Cd6LaSc [P4/mmm, tetragonal], biaxial ε∥ = +0.8%, (001) plane; PET-OMAD-S (machine-learned potential); strain energy Es: 0.436 meV per atom; ⟨σ∥⟩ (tension positive): 0.392 GPa
Ti3Cu2In3 [P-62m, hexagonal], biaxial ε∥ = +0.8%, (0001) plane; HSE06 hybrid DFT (remark: doubtful); strain energy Es: 1.248 meV per atom; ⟨σ∥⟩ (tension positive): 1.480 GPa
Li10Zn4O9 [P42/nmc, tetragonal], biaxial ε∥ = +0.5%, (001) plane; rigid-ion Morse (force field); strain energy Es: 0.156 meV per atom; ⟨σ∥⟩ (tension positive): 0.581 GPa
Fe7Mn3 [P3m1, trigonal], [0001], [11-20] shear strain component = +2.25%; MEAM (force field); strain energy Es: 0.648 meV per atom; σ_shear: 0.773 GPa
Rb2MoOCl5 [I4mm, tetragonal], under biaxial strain of +2% in the (110) plane, other dimensions fixed; SevenNet-l3i5 (machine-learned potential); strain energy Es: 1.781 meV per atom; ⟨σ∥⟩ (tension positive): 0.451 GPa
Cd2SSe [R-3m, rhombohedral], [1-100], [11-20] shear strain component = +3%; SevenNet-0 (machine-learned potential); strain energy Es: 1.441 meV per atom; σ_shear: 0.691 GPa
FeTi2S4 [F-43m, cubic], under biaxial strain of +3% in the (111) plane, other dimensions fixed; PET-OMat-S (machine-learned potential); strain energy Es: 16.43 meV per atom; ⟨σ∥⟩ (tension positive): 4.741 GPa
Bi2Si3O9 [P63/m, hexagonal], under biaxial strain of +1.5% in the (10-10) plane, other dimensions fixed; SevenNet-l3i5 (machine-learned potential); strain energy Es: 2.166 meV per atom; ⟨σ∥⟩ (tension positive): 1.535 GPa
C7H9NO2S [P1, triclinic], biaxial ε∥ = +1.5%, (100) plane; SevenNet-0+D3(BJ) (machine-learned potential); strain energy Es: 0.390 meV per atom; ⟨σ∥⟩ (tension positive): 0.402 GPa
bcc iron [Im-3m, cubic], biaxial ε∥ = +1%, (110) plane; EAM (force field); strain energy Es: 2.476 meV per atom; ⟨σ∥⟩ (tension positive): 3.394 GPa
HgAsSb [P3m1, trigonal], under biaxial strain of +2% in the (0001) plane, other dimensions fixed; SevenNet-0+D3(BJ) (machine-learned potential); strain energy Es: 5.946 meV per atom; ⟨σ∥⟩ (tension positive): 1.815 GPa
LaAlS3 [R-3c, rhombohedral], under uniaxial strain of +3% in the [1-100] direction, other dimensions fixed; PET-MAD-S 1.6 (machine-learned potential); strain energy Es: 7.079 meV per atom; tension-positive uniaxial stress: 3.723 GPa
HfTiZr4Si4 [P4/m, tetragonal], biaxial ε∥ = +1%, (001) plane; PET-OMat-S (machine-learned potential); strain energy Es: 2.554 meV per atom; ⟨σ∥⟩ (tension positive): 2.234 GPa
Cr7Ge [Pm-3, cubic], under biaxial strain of +2% in the (111) plane, other dimensions fixed; PET-OMat-S (machine-learned potential); strain energy Es: 13.55 meV per atom; ⟨σ∥⟩ (tension positive): 8.750 GPa
HfZrGa2 [C2], -3% biaxial strain in the (100) plane; SevenNet-0 (machine-learned potential); strain energy Es: 17.60 meV per atom; ⟨σ∥⟩ (tension positive): -5.196 GPa
tetramanganese nitride [Pm-3m, cubic], under uniaxial strain of -0.8% in the [111] direction; HSE06 hybrid DFT (remark: doubtful); strain energy Es: 0.524 meV per atom; tension-positive uniaxial stress: -1.349 GPa
Ag2GeSTe2 [Cmc21, orthorhombic], under uniaxial strain of +0.8% in the [100] direction; DFT (PBEsol); strain energy Es: 0.184 meV per atom; tension-positive uniaxial stress: 0.292 GPa
α-TeVO4, biaxial ε∥ = +1.5%, (100) plane; PET-OMat-S+D3(BJ) (machine-learned potential); strain energy Es: 3.041 meV per atom; ⟨σ∥⟩ (tension positive): 2.524 GPa
AgHgSI [Pmma, orthorhombic], biaxial ε∥ = +2.4%, (001) plane; r2SCAN meta-GGA; strain energy Es: 2.588 meV per atom; ⟨σ∥⟩ (tension positive): 0.621 GPa
CsYHgSe3 [Cmcm, orthorhombic], under uniaxial strain of +0.75% in the [010] direction; PET-OMAD-S+D3(BJ) (machine-learned potential); strain energy Es: 0.147 meV per atom; tension-positive uniaxial stress: 0.224 GPa
MoCo4Al5 [P4/mmm, tetragonal], biaxial ε∥ = +2.4%, (001) plane; HSE03 (remark: doubtful); strain energy Es: 16.25 meV per atom
tricobalt nitride [P6322, hexagonal], biaxial ε∥ = +0.8%, (10-10) plane; SevenNet-l3i5 (machine-learned potential); strain energy Es: 0.659 meV per atom; ⟨σ∥⟩ (tension positive): 1.356 GPa
Pt [Fm-3m], -3.6% uniaxial strain along [001], other dimensions held; EAM (force field); strain energy Es: 19.74 meV per atom; tension-positive uniaxial stress: -12.07 GPa
BaCuZn2 [Cmcm, orthorhombic], biaxial ε∥ = +3%, (100) plane; DFT (PBEsol); strain energy Es: 7.092 meV per atom; ⟨σ∥⟩ (tension positive): 1.619 GPa
Cd5SSeTe3 [R3m, rhombohedral], biaxial ε∥ = +3%, (0001) plane; PET-OMat-S (machine-learned potential); strain energy Es: 12.23 meV per atom; ⟨σ∥⟩ (tension positive): 1.922 GPa
niobium diphosphide [C2/m, monoclinic], biaxial ε∥ = +1%, (001) plane; HSE06 hybrid DFT (remark: doubtful: the cell isn't fully relaxed); strain energy Es: 3.223 meV per atom; ⟨σ∥⟩ (tension positive): 3.629 GPa
Sn2SSe, sheet, +2.25% biaxial strain in its plane; PET-MAD-S 1.6 (machine-learned potential) (remark: doubtful: it relaxed to a cell whose proportions differ from the given one's by over 8%); strain energy Es: 5.468 meV per atom; avg. in-plane σ2D (tension > 0): 0.786 N/m
IrNi5 [C2/m, monoclinic], under uniaxial strain of -0.8% in the [001] direction; PET-OMat-S (machine-learned potential); strain energy Es: 0.651 meV per atom; tension-positive uniaxial stress: -2.263 GPa
epsilon1-Cu3Ge [Pmmn], +2% biaxial strain in the (001) plane; PET-MAD-S 1.6 (machine-learned potential); strain energy Es: 5.237 meV per atom; ⟨σ∥⟩ (tension positive): 3.246 GPa
W3MoO12 [Pmmm], +0.8% biaxial strain in the (010) plane; DFT (PBEsol); strain energy Es: 2.189 meV per atom; ⟨σ∥⟩ (tension positive): 3.425 GPa
scheelite calcium tungstate, biaxial ε∥ = +3%, (100) plane; DFT (PBEsol); strain energy Es: 7.350 meV per atom; ⟨σ∥⟩ (tension positive): 3.341 GPa
CaTiIrAl [P4/nmm, tetragonal], biaxial ε∥ = -0.5%, (110) plane; SCAN+rVV10; strain energy Es: 0.696 meV per atom; ⟨σ∥⟩ (tension positive): -1.156 GPa